| Formula | Space group | System | Theory | Remark | C_Q(¹⁷O) [MHz] | Site spin magnetisation (Voronoi-cell integration) [electrons] |
|---|---|---|---|---|---|---|
| hafnium dioxide (HfO2) | Pca21, #29 | substitutional F on the O site paired with substitutional Ti on the Hf site, charge 0, spin 1/2, on the O site with 3 Hf at a mean 2.10 Å, about C1 symmetry, nucleus: O with 1 Ti at 2.09 Å and 3 Hf at 2.11 to 2.21 Å, 2.09 Å from the atom with the most spin | r²SCAN on HSE06 geometries | the electron may be partly the host's own | -1.25 | 0.002 |
| HZO (HfZrO4) | Pc, #7 | substitutional Mn on the Hf site, polar orthorhombic phase, Hf and Zr in alternate (001) planes, charge -1, spin 2, about C1 symmetry, nucleus: O with 2 Zr at 1.97 to 2.09 Å and 1 Mn at 2.12 Å, 2.12 Å from the atom with the most spin | r²SCAN on HSE06 geometries | - | 1.26 | 0.084 |
| monoclinic zirconium oxide | P21/c, #14 | substitutional Nb on the Zr site paired with substitutional Y on the Zr site, charge +1, spin 1/2, about C1 symmetry, nucleus: O with 1 Nb at 1.89 Å, 1 Zr at 2.23 Å and 1 Y at 2.24 Å, 2.86 Å from the atom with the most spin | r²SCAN on HSE06 geometries | - | -0.60 | 0.034 |
| α-aluminium oxide | - | substitutional Cl on the O site paired with substitutional N on the O site, charge +1, spin 1/2, about C1 symmetry, nucleus: O with 4 Al at 1.86 to 1.98 Å, 2.71 Å from the atom with the most spin | r²SCAN on HSE06 geometries | - | 2.22 | 0.017 |